wurtzite CdSe (P63mc) with In on 1.39% of the Cd sites (2.4×10²⁰ cm⁻³) (periodic array of neutral dopants, at the undoped r2SCAN+rVV10 lattice, no spin-orbit coupling) was studied in TASK on r2SCAN geometries (remark: not checked against measurements), where its electron–dopant scattering potential (rms matrix element × cell volume) for states 0.30 Å⁻¹ apart and 0.56 eV from the band edge equals 350 eV Å³.

An F atom (bonded to C; one of 6 alike) of intact adsorbed hexafluoroacetylacetone (enol) on Cu(100) (clean surface) (surface concentration Γ = 0.99 nm⁻²) was studied in r2SCAN ΔSCF on r2SCAN+rVV10 geometries (remark: its lab check passed, but had no case like this), where its BE(F 1s) relative to the Fermi edge with single-line experimental calibration equals 687.27 eV.

La-site Bi in hexagonal lanthanum sesquioxide (charge +1, spin 1/2, about C3v symmetry, nucleus: La with 7 O at 2.38 to 2.75 Å, 5.32 Å from the atom with the most spin, mean of 3 alike) was studied in HSE06 hybrid DFT (remark: this charge is never the stable one), where its site spin magnetisation (Voronoi-cell integration) equals 0.002 electrons and its net p-electron spin within the atom's projector augmented-wave sphere equals 0.001 electrons.

Within HSE06 on r2SCAN geometries, a Zn atom (bonded to 4 O; 3.67 Å from the defect) at interstitial H (charge -1; as H on metal; nearest metals Zn at 1.8 Å, Zn at 1.8 Å, Zn at 2.6 Å, Zn at 2.8 Å and Zn at 2.8 Å) in amorphous gallium zinc oxide with an atomic Ga:Zn ratio of 1:5 (remark: such values missed their lab check; a learned potential made the glass; usually not the lowest form at this charge) is found to have a QCC C_Q for Zn-67 of -19.5 MHz.

Within HSE06 hybrid DFT, Si-site Cr in 3C-carborundum (F-43m) (total magnetic moment 1 μB for q = +1 and 2 μB for q = 0) is found to have a (0/1+) defect level above the top of the valence band of 0.13 eV and a (0/1+) defect level below the bottom of the conduction band of 2.10 eV. As measured, SiC (4H, P63mc) has a defect level below the conduction band of 0.18 eV (for Cr, donor) and a defect level below the conduction band of 0.74 eV (for Cr, donor, deeper level).

Hf-site Al neighboring Hf-site Ga in ordered Hf0.5Zr0.5O2 (Pc) (polar orthorhombic phase, Hf and Zr in alternate (001) planes, charge -2, atom: O with 1 Al at 1.86 Å and 2 Zr at 2.01 to 2.16 Å, 1.9 Å from the defect) was studied in r2SCAN ΔSCF (remark: such values missed their lab check), where its O 1s binding energy shift with respect to the corresponding site in the pristine bulk equals -1.04 eV, its O 1s core-level shift with respect to the site-averaged pristine bulk value equals -0.82 eV, its initial-state component of the oxygen 1s XPS chemical shift, referenced to the same crystallographic site in the defect-free host equals -1.13 eV and its screening contribution to the O 1s binding-energy shift with respect to the corresponding site in the pristine crystal equals 0.09 eV.

gaseous Mo(NH2O)(acac)2(OH) (acac: acetylacetonate) was studied in r2SCAN-D4//ωB97X-D3(BJ) (remark: the singlet is spin-contaminated, so the true gap may be twice this), where its S–T gap (E_singlet − E_triplet) equals 14.3 kJ mol⁻¹.

polar orthorhombic (Pca21) ZrO2 with Zn on 6.25% of the cation sites and Mo on 6.25% of the cation sites (stress-free, one quasi-random Zr28Zn2Mo2O64 cell, uniform polarization reversal with the polar and spacer layers swapping roles) was studied in r2SCAN+rVV10, where its average anion displacement relative to the cations equals 0.490 angstrom and its mean effective charge of an anion over its switching displacement equals -1.98 e.

An O atom (bonded to 1 Ga and 3 Zn at 1.91 to 2.09 Å) in amorphous gallium zinc oxide with an atomic Ga:Zn ratio of 1:2 (sample 3, generated by quenching, no defect introduced) was studied in r2SCAN meta-GGA (remark: such values missed their lab check; a learned potential made the glass), where its C_Q (e²qQ/h) of ¹⁷O equals -3.86 MHz and its quadrupolar asymmetry equals 0.77.

Within rev-vdW-DF2, the reaction Sc(Me-amd)3(g) + SiH4(g) → ScSi(s) + 3 C2H4(g) + 6 HCN(g) + 13/2 H2(g) (Me-amd: N,N'-dimethylacetamidinate) (remark: this method missed its lab check, putting depositions too far uphill) is found to have an electronic energy of reaction of 14.44 eV, a ΔrG at 200 °C, pi = 1 bar for every gas of 3.65 eV, a ΔrG at 300 °C, pi = 1 bar for every gas of 1.76 eV and a ΔrG at 400 °C, pi = 1 bar for every gas of -0.14 eV.

Within r2SCAN+rVV10, the etch step (*N)2(*NH)SiBr + HCl(g) → (*N)2(*NH)SiCl + HBr(g) (HCl replacing Br) on β-Si3N4(0001) slab capped with 6.0 NH2/nm² and 6.0 NH/nm² (periodic slab with a lateral area of 1.50 nm²) is found to have a calculated thin-slab bandgap (before the etch step, surface states included) of 3.93 eV and a calculated Eg (thin slab with surface states, after the step, any gaseous product desorbed) of 3.91 eV.

Within LAK with a full core hole on r2SCAN geometries, an O atom (neighbours Ga at 1.86 Å (which has 4 O), Ga at 1.94 Å (6 O), In at 2.13 Å (6 O)) in amorphous indium gallium oxide with an atomic In:Ga ratio of 1:5 (melt-quench model no. 8, without defects, 1 eV smearing, energy calibration from the experimental ZnO peak position) (remark: such values missed their lab check; a learned potential made the glass) is found to have an O K-edge onset energy (σ = 0.25 Mb) of 531.97 eV, a normalized first moment of the O K-edge XAS spectrum over 528–548 eV of 538.82 eV, an O K-edge XAS peak position (1st of 3 peaks) of 534.0 eV, an O K-edge absorption peak energy (2nd of 3 peaks) of 538.0 eV and an energy of the 3rd of 3 absorption maxima at the oxygen K edge of 544.1 eV.

Within HSE06 hybrid DFT, Fe on Ga's site next to Sc on Ga's site in wurtzite GaN (P63mc) (charge +1, spin 2, about C1 symmetry, nucleus: Fe with 4 N at 1.87 to 1.94 Å, part of the defect and with the most spin) (remark: transition-metal guests' couplings missed their lab check; the orbital term is left out, and may be large) is found to have an isotropic hyperfine constant a of iron-57 of -13.8 MHz and an iron-57 axial hyperfine constant (A∥ − A_iso)/2 of 2.03 MHz.

Within DD-r2SCAN, Zn-site Ge in ZnSe (zinc monoselenide) (ground-state configuration in each charge state) (remark: not checked against measurements) is found to have a one third of the trace of the isotropic elastic dipole tensor, Tr(P)/3, in the 0 charge state (positive if the defect expands the lattice) of 6.5 eV.

Sn on Hf's site next to Ta on Hf's site in monoclinic HfO2 (P21/c) (charge 0, spin 1/2, about C1 symmetry, nucleus: O with 1 Ta at 2.10 Å, 2 Hf at 2.14 to 2.23 Å and 1 Sn at 2.41 Å, 2.41 Å from the atom with the most spin) was studied in r2SCAN on HSE06 geometries (remark: this charge is never the stable one; in a test radical the isotropic part was over 25% off the all-electron value), where its isotropic part of the ¹⁷O hyperfine tensor equals -44.9 MHz and its ¹⁷O dipolar hyperfine coupling T (A∥ = a_iso + 2T) equals -3.71 MHz.

Within rev-vdW-DF2, the TS for inward diffusion of O at Si-terminated ZrSi2(021) (axes c < a < b, the most weakly bound atom of an adsorbed layer of 4.9 O atoms/nm² (3 per cell), with the others left on the surface, between its most stable site up to 2.58 Å deep and that 2.58 to 5.16 Å deep) is found to have a frozen-host vibration frequency of the oxygen atom for the softer of its two modes transverse to the path of 244 cm^-1 and a higher of the two O vibrational frequencies perpendicular to the path (host atoms fixed) of 730 cm^-1.